Simulation summary

tin at the Σ7 (321)[-111] symmetric tilt grain boundary in fcc gold, one solute per 0.95 nm² of boundary area; r2SCAN meta-GGA (remark: this method missed its lab check); impurity segregation energy from substitutional solution in bulk gold, energetically most favourable site (negative if bound): -0.48 eV